Simulation summary

YOF(0001) covered by Al(111) was studied in r²SCAN+rVV10 with HSE06 band edges, where its Schottky barrier height for electrons equals 2.07 eV.

Si(100) covered by GdSi, with segregated Cl was studied in r²SCAN with HSE06 band edges (remark: this method failed its lab check; 4f levels left out), where its Schottky barrier height for electrons equals 0.38 eV and its Schottky barrier height for holes equals 0.73 eV.

Within r²SCAN with HSE06 band edges, Au5Sn on CdS(0001) (remark: this method failed its lab check) is found to have a Schottky barrier height for electrons of 0.60 eV and a Schottky barrier height for holes of 1.57 eV.

AlGaAs2(001) covered by ErPt2 was studied in r²SCAN with HSE06 band edges (remark: this method failed its lab check; 4f levels left out), where its Schottky barrier height for electrons equals 0.50 eV and its Schottky barrier height for holes equals 1.24 eV.